Formula; Symmetry; Case; Theory; Remark; ω_max(Γ) [cm⁻¹]
BaCaAsF; P4/nmm, tetragonal; -; PBEsol; without LO-TO splitting; 255
Co₂HfGa; P4/mmm, tetragonal; +1.5% biaxial strain in the (001) plane; PBEsol; without LO-TO splitting; 229